DFT results

At the DFT (r2SCAN) level, Wᵢ in zincblende SiGe (ordered compound, not a random alloy, M_tot(q = +1) = 1 μB, M_tot(q = 0) = 0 μB) (remark: such energies were too low in their lab check) shows an Eem^vert (e⁻ capture, initial q = +1) of 0.59 eV and an E_abs for hole photoemission to the valence band from q = +1 (vertical) of 0.18 eV. At the LAK on r2SCAN geometries level, a hydroxyl's O at interstitial H (charge -1; with two electrons trapped on metals) in amorphous InGaZnO4 of low density (5.53 g/cm³) (remark: such values missed their lab check; a learned potential made the glass; some sites may ionize in a larger cell; some sites aren't minima in HSE06; most sites include a lasting rearrangement of the glass; most sites are probably less stable than at charge +1) shows a size of the quadrupole coupling C_Q of ¹⁷O (mean over the 3 sites where it's bonded to 3 In) of 5.66 MHz, a mean abs(C_Q) of ¹⁷O bonded to 1 In and 1 Ga (4 sites) of 6.26 MHz, a size of the quadrupole coupling C_Q of ¹⁷O (mean over the 3 sites where it's bonded to 1 In, 1 Ga and 1 Zn) of 5.79 MHz and a mean abs(C_Q) of ¹⁷O bonded to 1 In and 1 Zn (3 sites) of 6.02 MHz. According to RPBE on rescaled r2SCAN geometries, N trapped at a vacancy of Au in AuAl₂ (Fm-3m, no. 225) (remark: not checked against measurements) has a common logarithm of the vacancy content per matrix atom that puts half of the N in N–vacancy complexes at 100 °C of -27.4, a common logarithm of the vacancy content per matrix atom that puts half of the N in N–vacancy complexes at 400 °C of -15.2 and a common logarithm of the vacancy content per matrix atom that puts half of the N in N–vacancy complexes at 800 °C of -9.5. At the LAK ΔSCF on r2SCAN geometries level, an In atom (with a share of the trapped electrons; neighbours O at 2.12, 2.17, 2.20 and 2.26 Å; nearest metal In at 3.04 Å; 4.05 Å from the defect) at interstitial H (charge -1; as a hydroxyl; nearest metals In at 2.6 Å, In at 2.7 Å, In at 2.8 Å, In at 2.9 Å and In at 2.9 Å) in In₂O₃ with an amorphous structure (remark: not checked against measurements; a learned potential made the glass; it may ionize in a larger cell; metals trap two of the electrons, and in HSE06 such forms are almost never as stable as charge +1; includes a lasting rearrangement of the glass; without the cell's charged background, about 0.2 eV higher per unit of positive charge) shows a ΔBE(In 3d) relative to the In mean in the defect-free film of -0.58 eV. At the PBEsol ΔSCF on r2SCAN+rVV10 geometries level, a C atom (in C6H16NSi; bonded to 3 H and C; one of 2 alike) of the adsorbed product of the step O-H* + SiMe3(NEt2) → O-SiMe2(NEt2)* + CH4 on α-cristobalite SiO2(101) with 4.9 single silanols per nm² (coverage 0.61 per nm²) (remark: its lab check passed, but had no case like this; the product may have lower forms) shows a C 1s core-electron binding energy (CEBE) from the adsorbate-free substrate's vacuum level on a scale anchored to one measured line of 290.31 eV. According to r2SCAN+rVV10, Pca2₁ ZrO₂ with 6.25% Ce on the cation sites ((111) epitaxial film, biaxial strain of +2%, alloy modelled by one Zr₃₀Ce₂O₆₄ SQS, spatially uniform switching where the spacer layers turn polar and the polar layers turn into spacers) has a volume per cation at the transition state of 34.98 Å3 and a theoretical Eg (at the transition state) of 2.53 eV. At the DFT (r2SCAN) level, Ge_La in A-La₂O₃ (most stable geometry for each charge state) (remark: not checked against measurements) shows a defect relaxation volume in charge state +1 at EF = E_VBM of -0.1 Å3, a defect relaxation volume in charge state +1 at EF = E_CBM of 0.2 Å3, a ∂E^f/∂ε_biax, (001) plane, tensile ε > 0, q = +1, EF = VBM of 233 meV/% and a strain sensitivity of the charged-state formation energy at the VBM, q = +1, uniaxial tensile stress along [100], signed per unit tensile strain of 45 meV/%. At the r2SCAN+rVV10 on r2SCAN geometries level, one additional Cu atom in an amorphous SiOₓ network with x = 1.75 (q = 0, cell-to-cell mean) (remark: not checked against measurements; the glass is a bond-switching model) shows a ΔE‡ for 10 Å migration from the lowest-energy site of 0.75 eV. At the r2SCAN on r2SCAN+rVV10 geometries level, intact adsorbed InMe3 on NH₂/H-terminated Si(100)-(2×1) (one of each per dimer, all NH₂ on the same side of the dimer row) (surface concentration Γ = 0.85 nm⁻²) shows an adsorbate-induced vacuum level shift relative to the adsorbate-free surface of 0.66 eV. According to ωB97X-D3(BJ), gaseous GaI2⁺ (singlet, cation of: gallium diiodide) has a zero-point energy of 0.047 eV. According to PBE0-D3(BJ)//ωB97X-D3(BJ), the gas-phase dissociative electron attachment e⁻ + TiMeCl2 → TiCl2 + CH3⁻ (remark: not checked against measurements) has a thermochemical reaction threshold ΔE(0 K) of 2.55 eV. According to r2SCAN+rVV10//rev-vdW-DF2, the elementary step HCHO* → CH₂* + O* at the Al/Rh-terminated (110) surface of RhAl (remark: not checked against measurements) has a reaction energy relative to isolated adsorbed species, without coadsorbate interactions of -0.46 eV. According to HISS, substitutional N on the O site in amorphous In-Zn-O (In:Zn = 1:2) (site: O, original first shell: 3 Zn at 1.92/1.99/2.06 Å + 1 In at 2.28 Å) (remark: a learned potential made the glass; not checked against measurements, and a related check on crystals missed; one site in one model) has a charge-state transition level (+/-) under the CBM of 0.50 eV and a charge-state transition level (+/-) referenced to the VBM of 2.45 eV. At the CCSD(T)//PBE0-D3(BJ) level, the gas-phase reaction TaI5 + H2 → TaHI4 + HI (remark: not checked against measurements) shows a ΔH_298K for the reaction of 92.8 kJ mol⁻¹. At the rev-vdW-DF2 level, an ordered monolayer of the sulfonic acid C18H38O3S (R-SO3H → RSO3* + H*, R = octadecyl, H* on a surface anion) on bare Cu₂O(111) surface (Γ = 4.84 molecules nm⁻², 3/cell) (remark: not checked against measurements; a non-stoichiometric surface may be more stable; not every molecule is bonded to the surface; protons moved, so the layer isn't quite the equation's product; includes a rearrangement of the surface) shows a monolayer formation energy per molecule from the uncoated substrate and the vapor (negative values favorable) of -3.00 eV and a monolayer formation energy per unit area from the uncoated surface and the gas (negative if favourable) of -14.5 eV/nm². According to rev-vdW-DF2//r2SCAN+rVV10, the reaction H2O(g) → O(surface) + H2(g) on bare Cu(110) following oxygen adsorption, 2.8 × 10¹⁴ cm⁻² O added (surface area of 0.72 nm² per cell) (remark: r2SCAN+rVV10 missed its lab check; a rebuilt layer, which a real surface needn't reach) has a mean reaction energy between zero coverage and this coverage of 0.60 eV.